Calculated properties

r²SCAN+rVV10 gives tetrakis(dimethylamido)hafnium adsorbed on fluorine-functionalized amorphous HfO₂ at a coverage of 6.7 F/nm² (1.19 nm² surface unit cell) (remark: one patch of a glass that a learned potential made; the slab has a lower form) a shortest distance from the molecule's Hf to the surface's F of 2.25 Å, a shortest distance from the molecule's N to the surface's Hf of 2.38 Å, an elongation of the molecule's most stretched Hf-N bond on adsorption of 8 % and a net Bader charge of the adsorbed molecule of 0.20 e.